Compound & Space group & System & Theory & Remark & Result \\
\hline
Li₆S₂Se & No. 139 & (101)-oriented surface, 11.9-Å-thick slab & PET-OMat-S (machine-learned potential) & - & specific surface energy 0.43 J/m² \\
Sr₂BiF₂ & No. 139 & neutral point defect Biᵢ, vs. pure elements, 25 atoms/cell & AM05 & doubtful: it includes the strain energy of another functional's geometry & ΔEf 2.10 eV \\
Ba2Sr2Zn & - & (001) film, about 13 Å thick (on the ordered crystal's own axes), with Ca for the outermost Sr & DFT-HSE06 & - & density of states N(E) averaged over approximately EF ± 0.2 eV 1.130 states/eV per atom \\
Ni₃AgSn₃ & No. 8 & (010)-oriented surface, 8.2-Å-thick slab & r²SCAN+rVV10 & doubtful: it includes the strain energy of another functional's geometry & specific surface energy 1.30 J/m² \\
BaSr₃RhAu & No. 25 & - & PET-OMat-S (machine-learned potential) & - & maximum zone-centre vibrational frequency of the computational cell 130.7 cm^-1 \\
Zr₃AlN₂ & No. 194 & point defect O_N, 1 out of 12 & DFT-r2SCAN & - & density of states N(E) averaged over approximately EF ± 0.4 eV 0.369 states/eV per atom \\
Sc₃GeS₂ & No. 164 & - & HISS & - & density of states N(E) averaged over approximately EF ± 0.4 eV 0.266 states/eV per atom \\
Ge₂SeTe & No. 26 & nanosheet, 1 monolayer & rev-vdW-DF2 & - & ionization potential 4.55 eV \\
4H(a)-tantalum diselenide & - & - & HSE06+D3(BJ) & - & density of states N(E) averaged over approximately EF ± 0.4 eV 0.550 states/eV per atom \\
MgCd₂ZnS₄ & No. 160 & (11-20)-oriented surface, 8.0-Å-thick slab & DFT-HSE06 & - & specific surface energy 0.42 J/m² \\
CrRh₃ & No. 139 & - & TASK & - & net magnetic moment μ 0.54 μB per atom \\
B₄PAs₂Sb & No. 25 & neutral point defect V_P, periodic cell with 32 atoms & DFT-PBEsol & doubtful & net magnetic moment of the simulation cell (spin only) 0.452 μB; largest local spin magnetic moment μ_spin 0.074 μB \\